DFT results

osmium (Os) [P6₃/mmc], sheared along [11̄00] on (0001), cell otherwise free to relax by r2SCAN => shortest Os–Os bond length at peak stress among bonds present in the unstrained crystal 2.57 angstrom, max. Os-Os interatomic distance at max. stress (zero-strain neighbor list) 2.92 angstrom